First-principles data

| Formula | System | Functional | Remark | Overall free-energy barrier ΔG‡ (25 °C, largest climb from the reactants or any earlier minimum) [kJ/mol] | Decadic logarithm of the Eyring–Polanyi rate per bond in s⁻¹ at 25 °C with the pre-formed etchant complex at 1 mol dm⁻³ |
|---|---|---|---|---|---|
| the aqueous oxidation of the Si-H bond of SiH3-H by H2O2 with HF | 3 further explicit waters, etchant at 1 mol/L, its parts already together, one-step oxidation | PBE0-D3(BJ)/SMD//B3LYP-D4 | this method missed its lab check | 125.6 | -9.2 |